Computed values

A Zn atom (neighbours O at 2.03, 2.05, 2.06 and 2.08 Å; H at 1.82 Å; nearest metal Zn at 2.97 Å; 1.82 Å from the defect) at interstitial H (charge 0; as H on metal; nearest metals Zn at 1.8 Å, Zn at 1.8 Å, Zn at 2.9 Å, Zn at 3.1 Å and In at 3.6 Å) in amorphous indium-zinc oxide (1:1 In:Zn) was studied in HSE06 on r²SCAN geometries (remark: a learned potential made the glass; the isotropic part lacks core polarization; this form is never the stable one in HSE06), where its ⁶⁷Zn isotropic hyperfine parameter A_iso equals -46.7 MHz, its ⁶⁷Zn hyperfine principal value (smallest in magnitude) equals -34.7 MHz, its intermediate-magnitude principal component of the zinc-67 hyperfine interaction equals -46.2 MHz and its largest-magnitude principal value of the ⁶⁷Zn hyperfine tensor equals -59.1 MHz.
The reaction C3H9OSi* + H2 → C3H10OSi + H* at a full inhibitor layer of (dimethylamino)trimethylsilane (bound by SiMe3(NMe2) + H* → SiC3H9* + C2H7N; 3.4 per nm²) on amorphous TiO2 with 4.1 OH per nm² (1.46 nm² cell, gas at 10 Pa) was studied in transition-state theory on ωB97M-V//r²SCAN+rVV10 (remark: r2SCAN+rVV10 missed its lab check on layers' densities and losses; one patch of a glass that a learned potential made), where its lg(r_net / s⁻¹) per site, competing pathways excluded, T = 150 °C equals -18.1, its lg(r_net / s⁻¹) per site, competing pathways excluded, T = 250 °C equals -14.2, its lg(r_net / s⁻¹) per site, competing pathways excluded, T = 350 °C equals -11.5 and its lg(r_net / s⁻¹) per site, competing pathways excluded, T = 450 °C equals -9.5.
A free-standing 0.44 nm diameter [100] nanowire of cubic Mo (No. 229) (3 atoms/cell, 300 K, I ∥ wire axis) was studied in RPBE on rescaled r²SCAN geometries (remark: not checked against measurements; partly reconstructed from the ideal cut; very sensitive to the Fermi level), where its conductance in the ballistic limit equals 1.20 G₀, its ballistic conductance per unit cross-sectional area equals 0.616 ×10¹⁵ S/m², its Sharvin conductance per unit area relative to the bulk value equals 0.494, its ratio of electrical conductivity to that of the bulk for a common constant relaxation time equals 0.221 and its percentage of ballistic conductance carried by majority-spin electrons equals 48 %.
V_Si near the interface of Si0.5Ge0.5 grown pseudomorphically on Si(001) (3.5 Å into Si0.5Ge0.5 from interface no. 1, site having 2 Ge and 2 Si atoms as bonding partners) was studied in DFT-HSE06 (remark: one site in one model; this method missed its lab check), where its 29Si isotropic hyperfine interaction at the main spin-bearing atom, charge state -1 equals -443.9 MHz.
Within r²SCAN with HSE06 band edges, Pb on Si's site in 4H-SiC (P63mc) (on the 2b site with 4 C neighbours at a mean 1.89 Å, with the pure elements as reservoirs) (remark: not converged with the cell's size; not checked against measurements) is found to have a defect formation enthalpy with the Fermi energy at midgap of 4.93 eV and a preferred defect charge q with the electron chemical potential at mid-gap of 0.00 e.
A Zn atom (neighbours O at 1.95, 1.98 and 2.07 Å; H at 1.58 Å; nearest metal Zn at 2.81 Å; 1.58 Å from the defect) at an O vacancy holding one H (charge -1; as H on metal; the missing O was bonded to 1 In and 2 Zn; nearest metals Zn at 1.6 Å, Zn at 1.9 Å, In at 2.0 Å, Zn at 3.0 Å and Zn at 3.1 Å) in amorphous In-Ga-Zn oxide (In:Ga:Zn = 1:1:2) was studied in LAK on r²SCAN geometries (remark: such values missed their lab check; a learned potential made the glass; it may ionize in a larger cell; metals trap two of the electrons, and in HSE06 such forms are almost never as stable as charge +1), where its ⁶⁷Zn C_Q equals -24.6 MHz and its asymmetry parameter η of the electric field gradient tensor equals 0.62.
Within r²SCAN+rVV10//rev-vdW-DF2, the elementary step CH3NC(CH3)NC* → CH2NC(CH3)NC* + H* at the Co/Si-terminated (100) surface of CoSi (remark: not checked against measurements; the slab's lower magnetic state isn't used) is found to have a ΔE_r (each adsorbed species calculated separately) of 0.25 eV.
Within transition-state theory on r²SCAN+rVV10, the reaction O-H* + MoOCl4 → O-MoCl4(OH)* on amorphous SiO2 with 4.1 OH per nm² (1.45 nm² cell, gas at 10 Pa) (remark: this method missed its lab check on sticking probabilities; one patch of a glass that a learned potential made; the product can fall back, so it assumes a further step that takes 1 s; the product is barely a minimum; the slab has a lower form; with estimated vibrations) is found to have a lg(r_net / s⁻¹) per site, competing pathways excluded, T = 150 °C of -11.7, a lg(r_net / s⁻¹) per site, competing pathways excluded, T = 250 °C of -12.2, a lg(r_net / s⁻¹) per site, competing pathways excluded, T = 350 °C of -12.5 and a lg(r_net / s⁻¹) per site, competing pathways excluded, T = 450 °C of -12.8.
Within DFT-r2SCAN, the O-site N dopant in amorphous InGaZnO (In/Ga/Zn = 2/2/1) (site average) (remark: a learned potential made the glass; not checked against measurements, and a related check on crystals missed; the RPA puts such levels lower in energy) is found to have a trap depth E_c − E_t (1-/1+) of 0.67 eV.
the gas-phase reaction Al(acac)3 + H2O → Al(OH)(acac)2 + Hacac (acac: acetylacetonato) was studied in ωB97M(2)//PBE0-D3(BJ) (remark: not checked against measurements), where its reaction enthalpy change, ΔH_rxn (298 K) equals 82.2 kJ mol⁻¹.
Within DFT-r2SCAN, an O atom (bonded to 2 In and 1 Zn; to 3 In and 1 Zn without the defect; 3.27 Å from the defect) at an O vacancy (charge +2; the missing O was bonded to 1 In, 1 Ga and 1 Zn; nearest metals Zn at 2.4 Å, Ga at 2.7 Å, In at 2.8 Å, Zn at 3.2 Å and Zn at 3.3 Å) in amorphous oxide with a metal composition of In:Ga:Zn = 5:1:6 (remark: not checked against measurements; a learned potential made the glass; without the cell's charged background, about 0.2 eV higher per unit of positive charge; with the core hole its sign may differ) is found to have an O 1s binding energy shift without final-state effects, relative to the O average in the defect-free film of -0.84 eV and an initial-state O 1s core-level binding energy shift relative to the same atom in the defect-free structure of -0.36 eV.
Within LAK on r²SCAN geometries, InGaZnO4 (R3m) with Ti on 6.25% of the Zn sites (7.7×10²⁰ cm⁻³) (crystal with Ga and Zn in separate layers, periodic array of neutral dopants, at the undoped r2SCAN lattice, no spin-orbit coupling) (remark: the same calculation in HSE06 missed its lab check) is found to have an optical effective mass along the c axis (undoped host, rigid bands, same electron concentration) of 0.604 mₑ and a m_opt,⊥c (undoped host, RBA, matched electron concentration) of 0.456 mₑ.
Within r²SCAN + spin-orbit coupling, orthorhombic Hg2 K1 (No. 74) (r2SCAN-relaxed structure, a < b < c) is found to have a G/A (ballistic) across (001) of 0.352 ×10¹⁵ S/m², a G/A (ballistic) across (100) of 0.390 ×10¹⁵ S/m², a G/A (ballistic) across (010) of 0.434 ×10¹⁵ S/m², a G/A (ballistic) across (110) of 0.402 ×10¹⁵ S/m², a G/A (ballistic) across (101) of 0.377 ×10¹⁵ S/m² and a G/A (ballistic) across (011) of 0.380 ×10¹⁵ S/m².
Cobalt replacing magnesium in Mg1 O1 (neutral charge state, spin moment 3 μ_B, defect density 1×10²⁰ cm⁻³) was studied in HSE06 (partly with r²SCAN force constants) + T-matrix and Boltzmann transport (remark: the same calculation in r2SCAN missed its lab check; leaves out scattering by the defect's spin or reorientation), where its phonon thermal conductivity k_ph at 300 K for a Casimir length of 20 nm equals 18.0 W/m-K, its phonon thermal conductivity k_ph at 300 K for a Casimir length of 100 nm equals 28.2 W/m-K and its phonon thermal conductivity k_ph at 300 K for a Casimir length of 1000 nm equals 37.5 W/m-K.
Within ωB97M-V//ωB97X-D3(BJ), the gas-phase reaction e + RuCl2(NH2) → RuCl(NH2) + Cl⁺ + 2e (remark: not checked against measurements) is found to have an E_th (thermochemical, 0 K) of 16.06 eV.
Within DFT-r2SCAN, an O vacancy with added H near the interface of amorphous Al2O3 on amorphous InGaZn4O7 (0.1 Å into the amorphous Al2O3 from interface 1) (remark: one site in one model; a nearby site is lower; a lower state of another sort isn't counted; a lower structure may be missing; the passivant doesn't stay bonded at the defect; includes a wider rearrangement of the stack; not checked against measurements) is found to have an energy gain on capture of a free H atom (positive if bound), Fermi level at the a-InGaZn4O7 valence band maximum of 3.51 eV and a H binding energy with E_F at midgap of a-InGaZn4O7 (free-atom reference, positive = bound) of 2.85 eV.
The etch step H2O2(g) → H2O (near the surface, with no covalent bond to it) + O (on the site's own Ge and its neighbour Si), with the surface's Ge-Si (the named bond) parted (the first reaction of H2O2 near the Ge-Si dimer bond of (*Si)2(*SiH)GeH; Ge in place of the reacting Si atom) on Si(100)-(2×1), with one H on each dimer atom (1.18 nm² cell) was studied in transition-state theory on RPBE//r²SCAN+rVV10 (remark: r2SCAN+rVV10 missed its lab check on barriers; another bond may react more easily), where its base-10 logarithm of the forward rate per unoccupied site in s⁻¹, from the gas at 1 Torr, 25 °C equals -11.6, its base-10 logarithm of the forward rate per unoccupied site in s⁻¹, from the gas at 1 Torr, 250 °C equals -5.6 and its base-10 logarithm of the forward rate per unoccupied site in s⁻¹, from the gas at 1 Torr, 600 °C equals -2.1.
Within LAK on r²SCAN geometries, an In atom (bonded to 6 O; 3.58 Å from the defect) at an O vacancy holding two H (charge 0; as two H on metals; the missing O was bonded to 1 Ga and 3 Zn; nearest metals Zn at 1.7 Å, Zn at 1.9 Å, Zn at 1.9 Å, Ga at 2.4 Å and In at 3.5 Å) in amorphous oxide with a metal composition of In:Ga:Zn = 1:2:1 (remark: such values missed their lab check, which had only other elements; a learned potential made the glass; includes a lasting rearrangement of the glass; the sign means little, as η is near 1) is found to have a quadrupole coupling constant C_Q of ¹¹⁵In of 203 MHz.
Within r²SCAN + spin-orbit coupling, RbHg2 (Imma) (r2SCAN structure, axes a < b < c) is found to have a G/A (ballistic) across (111) of 0.329 ×10¹⁵ S/m².
an isolated neutral Rb–I atom pair (energetically most favorable electronic state identified) was studied in scalar-relativistic r²SCAN, where its HOMO energy at 0.3 Å equals -4.01 eV, its HOMO energy at 0.35 Å equals -3.62 eV, its HOMO energy at 0.4 Å equals -2.84 eV, its HOMO energy at 0.45 Å equals -3.45 eV, its HOMO energy at 0.5 Å equals -4.51 eV and its HOMO energy at 0.6 Å equals -4.39 eV.
Within ωB97X-D3(BJ), gaseous PtBr(CO)⁻ (singlet, anion of: bromo(carbonyl)platinum) is found to have a stockholder (Hirshfeld) charge on Pt of -0.20 e, a stockholder (Hirshfeld) charge on Br of -0.50 e and a CO ligand charge (Hirshfeld) of -0.30 e.
Within PBEsol on r²SCAN+rVV10 geometries, a free-standing wurtzite (P6_3mc) ZnO(10-10) slab with 2 cation layers (bare surfaces) (remark: not checked against measurements; the film left that phase as it relaxed, and what it became depends on the search) is found to have a slab energy in excess of the bulk crystal divided by the total area of both surfaces of 0.912 J/m², an energy relative to bulk wurtzite (P63mc) of 478.3 meV per cation and a vacuum-level difference ΔE_vac between the two sides (absolute value) of 0.00 eV.
antipolar orthorhombic (Pbca) Hf0.5Zr0.5O2 doped with 6.25 cat.% Y, charge-compensated by oxygen vacancies on 1.56% of the O sites (in-plane cell vectors of the polar phase's (001) plane scaled by -1% biaxial strain, own orientation of lowest energy, one special quasi-random Hf15Zr15Y2O63 cell) was studied in DFT-PBEsol (remark: not checked against measurements), where its shortest lattice parameter of the pseudocubic cell equals 4.999 Å, its intermediate-length cell edge in the pseudocubic setting equals 5.111 Å and its longest edge of the pseudocubic cell equals 5.201 Å.
Within rev-vdW-DF2, an antiparallel-stacked PtS2 bilayer in the AbC AcB configuration (anion positions in capital letters, lowest atomic plane first) (remark: not checked against measurements; sensitive to the choice of valence shells) is found to have a d_int (distance between the layers' facing atomic planes) of 2.795 Å.
N on O's site in amorphous Ga2O3 (at an O site originally bonded to Ga at 1.86 Å, Ga at 1.94 Å, Ga at 2.05 Å, Ga at 2.08 Å) was studied in DD-PBE0 (remark: a learned potential made the glass; not checked against measurements, and a related check on crystals missed; one site in one model), where its energy of the oxygen vacancy filling reaction with half a molecule of N2 (defect charge 0 unfilled and -1 filled, Fermi level at the conduction band minimum, negative if favoured) equals -1.20 eV and its energy of the oxygen vacancy filling reaction with half a molecule of N2 (defect charge +2 unfilled and -1 filled, Fermi level at the conduction band minimum, negative if favoured) equals -3.33 eV.
NH3 adsorbed on the Cu(111) surface was studied in RPBE//rev-vdW-DF2 (remark: the same calculation in rev-vdW-DF2 missed its lab check on binding energies), where its harmonic-oscillator adsorption free energy at 10 Pa, 200 °C equals 0.87 eV, its harmonic-oscillator adsorption free energy at 10 Pa, 300 °C equals 1.08 eV and its harmonic-oscillator adsorption free energy at 10 Pa, 400 °C equals 1.28 eV.
AlN (wurtzite), Mg content 8.33% and Ti content 8.33% of cation sites ((0001) layer biaxially strained by 0%, one quasi-random Al40Mg4Ti4N48 structure, one polar domain) was studied in DFT (LDA) (remark: the same calculation in r2SCAN+rVV10 missed its lab check), where its piezoelectric charge constant d33,f of a clamped film, perpendicular to the film plane equals 6.83 pm/V.
gaseous AlMe(OMe)2 (name: dimethoxo(methyl)aluminium) was studied in PBE0-D3(BJ)//ωB97X-D3(BJ) (remark: not checked against measurements), where its VIE equals 9.66 eV and its AIE equals 9.32 eV.
single Na atom on defective monolayer h-BN (free-standing, 4-atom vacancy: one B and its three first neighbours) (at its adsorption site) was studied in r²SCAN+rVV10, where its net Bader charge of Na equals 0.86 e, its μ_Na (Hirshfeld) equals 0.08 μ_B, its total magnetisation equals 1 μ_B and its d_min(Na–B) equals 2.60 Å.
the gas-phase reaction SnMe3(NHEt) → SnMe3(NH2) + C2H4 was studied in r²SCAN-D4//PBE0-D3(BJ) (remark: not checked against measurements), where its enthalpy of activation, ΔH‡, at T = 298 K for one step equals 242.3 kJ mol⁻¹.
the bimolecular gas-phase exchange Pt(CH2CHCH2)2 + Zn(C2H5)2 → Pt(CH2CHCH2)(C2H5) + Zn(CH2CHCH2)(C2H5) was studied in r²SCAN-D4//ωB97X-D3(BJ) (remark: not checked against measurements), where its enthalpy change from reactants to products at 298 K equals 94.7 kJ mol⁻¹.
Interstitial O in wurtzite GaN (P63mc) (net spin 1 μB at charge +1 and 0 μB at charge 0) was studied in DFT-r2SCAN (remark: the same atoms are lower as another defect; this method missed its lab check), where its trap level E_t − E_v (0/1+) equals 0.63 eV and its trap depth E_c − E_t (0/1+) equals 1.73 eV.